1. TaC (Fm-3m, No. 225), rhodium impurity atoms dissolved, element-rich limits at μ_i = μ_i(pure element) or where a vacancy formation energy reaches zero, other compounds neglected: PBEsol on r²SCAN geometries (remark: the same calculation in r2SCAN missed its lab check) activation energy for Ta-vacancy-mediated diffusion at equilibrium under Ta-rich conditions, referenced to the most stable site 7.77 eV, equilibrium activation energy Q for diffusion via C vacancies in the Ta-rich limit, measured from its lowest-energy site 3.66 eV, equilibrium activation energy Q for diffusion via Ta vacancies in the C-rich limit, measured from its lowest-energy site 7.34 eV, activation energy for C-vacancy-mediated diffusion at equilibrium under C-rich conditions, referenced to the most stable site 4.95 eV
2. TaN (P-62m, No. 189), manganese impurity atoms dissolved, element-rich limits at μ_i = μ_i(pure element) or where a vacancy formation energy reaches zero, other compounds neglected: RPBE on r²SCAN geometries (remark: the same calculation in r2SCAN missed its lab check; may not be converged with the cell's size; this route is in doubt) activation energy for Ta-vacancy-mediated diffusion at equilibrium under Ta-rich conditions, referenced to the most stable site 6.34 eV, equilibrium activation energy Q for diffusion via Ta vacancies in the N-rich limit, measured from its lowest-energy site 4.37 eV
3. Ta2C (P-3m1, No. 164), chromium impurity atoms dissolved, element-rich limits at μ_i = μ_i(pure element) or where a vacancy formation energy reaches zero, other compounds neglected: optB86b-vdW on r²SCAN geometries (remark: the same calculation in r2SCAN missed its lab check) activation energy for Ta-vacancy-mediated diffusion at equilibrium under Ta-rich conditions, referenced to the most stable site 8.29 eV, equilibrium activation energy Q for diffusion via Ta vacancies in the C-rich limit, measured from its lowest-energy site 7.30 eV